Simulation summary

LAK on r2SCAN geometries predicts that an O atom (neighbours Ga at 1.84 Å (which has 3 O), Ga at 1.85 Å (4 O), Ga at 1.95 Å (4 O); 2.67 Å from the defect) at an O vacancy (charge +1; the missing O was bonded to 2 In and 1 Ga; nearest metals In at 1.6 Å, Ga at 1.9 Å, Zn at 2.5 Å, In at 2.8 Å and Ga at 3.0 Å) in amorphous InGaZnO4 of low density (4.75 g/cm³) (remark: a learned potential made the glass; this form is never the stable one in HSE06) has a net s spin on the atom (in its PAW sphere) of 0.004 electrons and a net p spin on the atom (in its PAW sphere) of 0.054 electrons.
LAK on r2SCAN geometries gives an H atom (neighbours Zn at 1.86 Å (which has 4 O), Ga at 1.94 Å (4 O), Ga at 2.19 Å (4 O); nearest O at 2.13 and 2.16 Å) with the most spin in its sphere at interstitial H (charge 0; as H on metal; nearest metals Zn at 1.9 Å, Ga at 1.9 Å, Ga at 2.2 Å, Ga at 2.9 Å and Zn at 2.9 Å) in amorphous Ga-Zn oxide (Ga:Zn = 5:1) (remark: a learned potential made the glass; this form is never the stable one in HSE06) a net s spin on the atom (in its PAW sphere) of 0.276 electrons.
r2SCAN predicts that an O atom (neighbours Zn at 1.91 Å (which has 4 O), Zn at 1.92 Å (3 O), Zn at 2.12 Å (5 O), Zn at 2.15 Å (5 O); 3.43 Å from the defect) at an O vacancy (charge +1; the missing O was bonded to 1 In and 3 Zn; nearest metals Zn at 1.9 Å, Zn at 2.0 Å, Zn at 2.4 Å, In at 2.6 Å and Zn at 3.1 Å) in amorphous indium zinc oxide with an atomic In:Zn ratio of 1:3 (remark: a learned potential made the glass; it may ionize in a larger cell; this form is never the stable one in HSE06) has a net s spin on the atom (in its PAW sphere) of 0.002 electrons and a net p spin on the atom (in its PAW sphere) of 0.030 electrons.
HSE06 on r2SCAN geometries gives an O atom (neighbours Zn at 2.02 Å (which has 4 O), Zn at 2.03 Å (4 O), In at 2.08 Å (4 O), In at 2.29 Å (6 O); 5.34 Å from the defect) at an O vacancy (charge +1; the missing O was bonded to 2 In and 2 Zn; nearest metals Zn at 2.1 Å, Zn at 2.2 Å, In at 2.3 Å, In at 2.6 Å and Zn at 3.3 Å) in amorphous indium zinc oxide with an atomic In:Zn ratio of 1:2 (remark: a learned potential made the glass; it may ionize in a larger cell; this form is never the stable one in HSE06) a net s spin on the atom (in its PAW sphere) of 0.005 electrons and a net p spin on the atom (in its PAW sphere) of 0.053 electrons.
HSE06 on r2SCAN geometries predicts that an O atom (neighbours Ga at 1.84 Å (which has 3 O), Ga at 1.93 Å (5 O), Ga at 1.97 Å (4 O); 1.97 Å from the defect) at an O vacancy holding one H (charge 0; as H on metal; the missing O was bonded to 3 Ga; nearest metals Ga at 1.8 Å, Ga at 1.9 Å, Ga at 2.3 Å, Zn at 3.1 Å and Zn at 3.2 Å) in amorphous gallium zinc oxide with an atomic Ga:Zn ratio of 1:1 (remark: a learned potential made the glass; this form is never the stable one in HSE06) has a net s spin on the atom (in its PAW sphere) of 0.011 electrons and a net p spin on the atom (in its PAW sphere) of 0.128 electrons.
r2SCAN predicts that an H atom (neighbours Ga at 1.58 Å (which has 4 O), Zn at 2.09 Å (4 O); nearest O at 2.66 and 2.70 Å) at an O vacancy holding one H (charge 0; as H on metal; the missing O was bonded to 1 Ga and 3 Zn; nearest metals Zn at 1.4 Å, Ga at 1.8 Å, Ga at 3.2 Å, Zn at 3.4 Å and Ga at 3.6 Å) in amorphous InGaZnO_x (In/Ga/Zn molar ratio 1/3/2) (remark: a learned potential made the glass; this form is never the stable one in HSE06) has a net s spin on the atom (in its PAW sphere) of 0.000 electrons.
r2SCAN gives an In atom (neighbours O at 2.09, 2.18, 2.19, 2.25, 2.30 and 2.37 Å; nearest metal Ga at 3.03 Å; 3.36 Å from the defect) at an O vacancy (charge +1; the missing O was bonded to 1 In, 1 Ga and 1 Zn; nearest metals In at 2.2 Å, Ga at 2.5 Å, Zn at 2.6 Å, Zn at 2.7 Å and In at 3.4 Å) in amorphous InGaZnO_x (In/Ga/Zn molar ratio 3/2/1) (remark: a learned potential made the glass; it may ionize in a larger cell; this form is never the stable one in HSE06) a net s spin on the atom (in its PAW sphere) of 0.008 electrons, a net p spin on the atom (in its PAW sphere) of 0.001 electrons and a net d spin on the atom (in its PAW sphere) of 0.000 electrons.
HSE06 on r2SCAN geometries gives an In atom (neighbours O at 2.12, 2.13, 2.13, 2.17 and 2.21 Å; nearest metal In at 3.07 Å; 3.92 Å from the defect) at an O vacancy (charge +1; the missing O was bonded to 1 In and 3 Zn; nearest metals Zn at 1.7 Å, Zn at 2.3 Å, Zn at 2.4 Å, In at 2.6 Å and Zn at 3.3 Å) in amorphous indium zinc oxide with an atomic In:Zn ratio of 1:5 (remark: a learned potential made the glass; this form is never the stable one in HSE06) a net s spin on the atom (in its PAW sphere) of 0.001 electrons, a net p spin on the atom (in its PAW sphere) of 0.001 electrons and a net d spin on the atom (in its PAW sphere) of 0.001 electrons.